{"formula": "monoclinic HfO2", "sg": "P21/c", "case": "C on O's site, on the O site with 3 Hf neighbours at a mean 2.08 Å, net spin 0 μB at charge +4 and 1 μB at charge +3, in a metastable form at charge +3", "xc": "DFT (r2SCAN)", "remark": "it has rearranged away from the named sites; the host also self-traps holes; such barriers missed their lab check, and real ones can be far lower", "classical activation energy for hole capture at charge +3, from the CC diagram [eV]": 0.09, "Marcus barrier for hole capture in charge state +3 [eV]": 0.14}
{"formula": "monoclinic ZrO2", "sg": "P21/c", "case": "Os dopant on a Zr site, spin-polarized, total moment 3 μB at charge state +1 and 2 μB at charge state 0", "xc": "HISS", "remark": "from an extrapolated curve; such barriers missed their lab check, and real ones can be far lower", "electron capture barrier Eb (classical, CCD, initial charge state q = +1) [eV]": 1.32}